Simulation summary

| Compound | Theory | Remark | Dissociation energy at 0 K [eV] |
|---|---|---|---|
| B(CF₃)Cl + Cl⁺ dissociation channel of isolated B(CF₃)Cl₂⁺ | ωB97M-V//ωB97X-D3(BJ) | not checked against measurements | 7.11 |
| the gas-phase dissociation GeF3(OH)⁻ → GeF2(OH)⁻ + F | ωB97M-V//ωB97X-D3(BJ) | not checked against measurements | 3.02 |
| the gas-phase dissociation MoO2(OH)2⁺ → MoO2(OH)⁺ + OH | ωB97M-V//ωB97X-D3(BJ) | not checked against measurements | 2.75 |
| gas-phase dissociation GaMe2(NEt2)⁺ → GaMe2 + NEt2⁺ (rearranged) | ωB97M-V//ωB97X-D3(BJ) | not checked against measurements | 1.18 |